With HSE06 ΔSCF on r2SCAN geometries, we obtain for a Zn atom (neighbours O at 1.88, 1.94 and 2.11 Å; H at 1.67 Å; nearest metal In at 2.98 Å; 1.67 Å from the defect) at interstitial H (charge -1; as H on metal; nearest metals Zn at 1.7 Å, In at 1.8 Å, Ga at 3.0 Å, Zn at 3.0 Å and Ga at 3.5 Å) in amorphous InGaZnO₄ quenched at 270 K/ps (remark: not checked against measurements; a learned potential made the glass; usually not the lowest form at this charge; without the cell's charged background, about 0.2 eV higher per unit of positive charge) an EB(Zn 2p) − ⟨EB(Zn 2p, defect-free film)⟩ of -0.11 eV.